AlN, complex formed by a H interstitial and Al-site Y, charge 0, spin 1/2, about Cs symmetry, nucleus: N with 4 Al at 1.88 to 1.91 Å, 2.27 Å from the atom with the most spin
functional: HSE06 hybrid DFT
remark: this charge is never the stable one
¹⁴N principal hyperfine coupling constant (smallest in magnitude): 6.68 MHz
intermediate-magnitude principal value of the ¹⁴N hyperfine tensor: 6.76 MHz
¹⁴N hyperfine A-tensor eigenvalue with the largest absolute value: 18.3 MHz
core polarisation term of the ¹⁴N isotropic HFCC: -3.56 MHz